First-principles data

MgBi2O6 (space group P4_2/mnm), Li on the Bi site, 1-in-8 replacement; vdW-DF (remark: doubtful: it includes the strain energy of another functional's geometry); substitution energy 3.0 eV
ordered AgIn0.5Ga0.5SeTe (space group C2), (100) facet, 9.3-Å-thick slab; PBEsol (remark: doubtful: the cells may differ in a second way, such as a distortion that only some of them made, so their differences needn't come from the stated change); surface energy 0.4 J/m²